Calculated properties

Task: estimate the r2SCAN meta-GGA result for a (100)-cut slab of Y₂Mo₂Ge₂C (about 9 Å thick (on the ordered crystal's own axes), with Cr for the outermost Mo).
Answer: magnetic moment 0.7 μB/atom